Calculated properties

Crystal & Space group & System & Method & Remark & Result \\
\hline
AgAuTe2 & Immm & - & r2SCAN+rVV10 & - & energy of exfoliation 32.5 meV/Å²; energy of exfoliation 145 meV/atom; monolayer density of states at the Fermi level 0.49 per eV per atom; single-layer work function Φ 4.43 eV; layer height h from lowest to highest nucleus 3.69 angstrom \\
(001) Sr$_{3}$Ga$_{2}$O$_{6}$ surface & I4/mmm & terminated by O over Sr, from the bulk band edges & r2SCAN & - & electron affinity 2.48 eV \\
YBiO$_{3}$ & Pnma & electron self-trapping & r2SCAN & - & self-trapping energy E$_{ST}$ 0.85 eV; energy level below the conduction band minimum 2.56 eV; structural distortion energy ΔE$_{dist}$ 1.71 eV; activation energy for hopping 0.56 eV \\
zinc blende Ge$_{0.5}$Si$_{0.5}$ & F-43m & iron dopant on a silicon site, growth conditions giving the lowest defect formation energy & r2SCAN with HSE06 band edges & further charges may be stable & defect formation energy with E$_{F}$ halfway between the VBM and CBM 2.81 eV \\
AlGeO$_{3}$ & P-31m & oxygen vacancy defect, growth conditions giving the lowest defect formation energy & r2SCAN with HSE06 band edges & - & defect formation energy with E$_{F}$ halfway between the VBM and CBM 1.96 eV \\
AgIn$_{2}$PSe$_{2}$ & I-4m2 & phosphorus-on-selenium antisite defect & HSE06 & - & ε(0/1-) − E$_{v}$ 0.63 eV; E$_{c}$ − ε(0/1-) 0.22 eV \\
(101) CaMg$_{3}$SiN$_{4}$ surface & I4$_{1}$/a & terminated by Mg over Mg (out of MgN), MgN, N (out of MgN) and CaMg & r2SCAN & - & surface energy per unit area 1.70 J/m^2 \\
BaZrO$_{3}$ (barium zirconium oxide) & I4/mcm & nickel dopant on a zirconium site & r2SCAN with HSE06 band edges & further charges may be stable & zero-phonon line for electron capture in charge state 0 2.98 eV; Franck-Condon shift d$_{FC}$ for capture of an electron by a center of charge 0 1.08 eV; avg. phonon energy (e⁻ capture at q = 0) 67 meV; lower bound on the Huang–Rhys factor S for electron capture in charge state 0 16.1; classical barrier height E$_{b}$ for radiationless electron capture at defect charge 0 0.84 eV; E$_{em}$ (radiative e⁻ capture, initial charge 0) 1.90 eV \\
SrB$_{2}$O$_{4}$ (strontium metaborate) & Pbcn & fluorine dopant on an oxygen site, 8d site (0.09, 0.24, 0.59) & r2SCAN with HSE06 band edges & - & ε(1+/1-) − E$_{v}$ 4.83 eV; E$_{c}$ − ε(1+/1-) 2.00 eV \\
In$_{2}$Si$_{0.2}$Ge$_{1.8}$O$_{7}$ & C2/m & statistically disordered mixed crystal & HSE06 & - & theoretical E$_{g}$ (with SOC) 3.93 eV; theoretical smallest direct band-gap energy E$_{g}$,dir 3.96 eV; theoretical band gap bowing parameter 0.25 eV \\
Y2MoO6 & C2/c & (100) surface, ending in O over O and Y, from the bulk band edges & HSE06 & - & VBM depth below vacuum 6.91 eV \\
baddeleyite (zirconium(IV) oxide) & - & yttrium dopant on a zirconium site adjacent to an aluminum dopant on a zirconium site & r2SCAN & the host may rearrange around Al_Zr–Y_Zr(0); the host may rearrange around Al_Zr(+1) & complex binding energy (energy cost of separating the pair) for (Al$_\text{Zr}$–Y$_\text{Zr}$) (q = 0) from Al$_\text{Zr}$ (q = +1) + Y$_\text{Zr}$ (q = -1) 1.27 eV \\
(20-1) Sr$_{9}$Cu$_{2}$Zn$_{4}$O$_{14}$ surface & C2/m & terminated by a half layer of Sr over SrZn & r2SCAN & - & surface energy per unit area 1.21 J/m^2 \\
(100) La$_{3}$Pd$_{4}$Ge$_{4}$ surface & Immm & terminated by La$_{3}$Pd$_{4}$Ge$_{4}$ over La$_{3}$Pd$_{4}$Ge$_{4}$ & r2SCAN & - & outward displacement of the outermost Ge atoms relative to the slab centre 0.03 angstrom; outward displacement of the outermost La atoms relative to the slab centre -0.18 angstrom \\
ZnTi(BO$_{3}$)$_{2}$ & P2$_{1}$/c & oxygen interstitial, growth conditions giving the lowest defect formation energy & r2SCAN with HSE06 band edges & - & formation energy in the +2 charge state with the Fermi level at the valence band maximum 1.68 eV; formation energy in the +1 charge state with the Fermi level at the valence band maximum 2.42 eV; formation energy in the 0 charge state with the Fermi level at the valence band maximum 3.44 eV; formation energy in the -1 charge state with the Fermi level at the valence band maximum 6.22 eV; formation energy in the -2 charge state with the Fermi level at the valence band maximum 8.27 eV \\
ZnAlAsSe & R3m & N on Se's site & r2SCAN with HSE06 band edges & - & ε(0/1-) − E$_{v}$ 0.08 eV; E$_{c}$ − ε(0/1-) 2.34 eV \\
(10-10) MgGa$_{2}$ surface & P6$_{3}$/mmc & terminated by Mg over Ga and, on the other side, terminated by Ga over Ga & r2SCAN & - & average surface energy 0.92 J/m^2; average tensile surface stress (τ$_{11}$ + τ$_{22}$)/2 0.7 N/m \\
(21-34) TiNb$_{3}$O$_{6}$ surface & R-3 & terminated by TiO$_{2}$ (out of TiNb$_{3}$O$_{6}$) over NbO$_{2}$ (out of TiNb$_{3}$O$_{6}$), TiNb$_{2}$O$_{4}$ (out of TiNb$_{3}$O$_{6}$), Nb$_{3}$O$_{4}$ (out of TiNb$_{3}$O$_{6}$) and TiNb$_{3}$O$_{6}$ & r2SCAN+U & - & surface energy per unit area 1.27 J/m^2 \\
(100) GaCrTeO$_{6}$ surface & P4$_{2}$nm & terminated by 3 O over GaCrTe, from the bulk band edges & r2SCAN+U & - & VBM depth below vacuum 7.96 eV \\
BaGd2O4 & Fd-3m & (111) surface, ending in half a plane of Gd over Ba, from the bulk band edges & HSE06 & - & VBM depth below vacuum 2.63 eV \\
Na2AuBi & Cmcm & (310) surface, ending in Bi over Na, from the bulk band edges & r2SCAN+rVV10 & - & VBM depth below vacuum 3.61 eV \\
(103) Ba$_{3}$In$_{2}$O$_{6}$ surface & I4/mmm & terminated by Ba over 2 O, from the bulk band edges & HSE06 & - & VBM depth below vacuum 3.81 eV \\
Mg$_{2}$ZnSeS$_{2}$ & Cmc2$_{1}$ & aluminum dopant on a magnesium site & DD-RSH-CAM & further charges may be stable & ε(1+/1-) − E$_{v}$ 4.44 eV; E$_{c}$ − ε(1+/1-) 0.26 eV \\
(010) Zr$_{2}$As$_{2}$TeSe surface & Imm2 & terminated by As over Zr$_{2}$TeSe & r2SCAN & - & scalar surface stress ½ Tr f (positive if tensile) 0.9 N/m \\